Compound; Symmetry; System; lab value; Theory; Remark; Result
hexagonal CrGe₂(10-11) slab; P6₂22; -; -; r2SCAN meta-GGA; -; surface formation energy 0.83 J m⁻²
orthorhombic Pd₃Cu₃Ga₂; Pmmm; -; -; r2SCAN meta-GGA; -; "density 10.06 g cm⁻³; decomposition energy (negative if stable) 39 meV/atom; energy of cohesion 4.08 eV per atom; density of states at the Fermi energy 0.24 per eV per atom"
cubic Fe₂Zn₁₁; I-43m; -; -; r2SCAN meta-GGA; -; mean E_vac for a set of vacancies 0.54 eV
rhombohedral GaAlAsP; R3m; Hᵢ; -; r²SCAN, against HSE06's band edges; -; "donor ionisation energy (E_C − E_D) 1.00 eV; ionisation energy of the defect's deepest level with respect to the closer band edge 1.00 eV; acceptor ionization energy ΔE_A from the valence band edge 1.10 eV; ΔE_form(H_i, q = +1) at the VBM 0.96 eV"
orthorhombic CeNi₂GeN; Cmcm; -; -; r2SCAN meta-GGA; -; ΔE_f -0.85 eV per atom
monoclinic Na₃Mg₂SbS₆; C2/m; -; -; HSE06 hybrid DFT; -; volume per atom 20.1 A^3/atom
monoclinic Sr₁₅CaNb₈O₂₄N₈; Cm; -; -; r2SCAN meta-GGA; -; "density 5.22 g cm⁻³; decomposition energy (negative if stable) 8 meV/atom; energy of cohesion 6.02 eV per atom"
monoclinic Zn₃Mo₂O₉; P2₁/m; -; -; r2SCAN meta-GGA; -; "high-frequency dielectric constant 3.49; lowest zone-centre optical mode frequency 60 1/cm; top of the phonon spectrum at Γ with the LO–TO correction applied 1006 1/cm"
PrNi5B2; Immm; -; -; r2SCAN meta-GGA; 4f moments left out; net spin moment 0.00 μB/atom
layered alpha-lithium aluminium oxide; -; -; -; evGW0; -; calculated band gap E_g 10.47 eV
hexagonal calcium monophosphide (CaP); P-62m; -; -; HSE06+D3; -; calculated band gap E_g 1.02 eV
calcite-type iron(III) borate; -; -; shear modulus 115.1 GPa (trigonal, 298 K, Hill average of single-crystal stiffnesses, Brillouin scattering); r²SCAN+U+rVV10; -; "elastic shear modulus 105 GPa; Young's modulus of elasticity 269 GPa"
orthorhombic perovskite NdVO₃(21-1) slab; -; -; -; r²SCAN+U+rVV10; -; surface formation energy 1.67 J m⁻²
triclinic LaTi₇Ta₈C₁₆; P-1; -; -; DFT (PBEsol); -; "elastic shear modulus 187 GPa; Young's modulus of elasticity 458 GPa"
tetragonal NiZnGa₄; I4/mcm; -; -; r2SCAN meta-GGA; -; ΔE_f -0.15 eV per atom
tetragonal AgGa₅Se₄S₄; P-4; -; -; r2SCAN meta-GGA; -; ΔE_f -0.69 eV per atom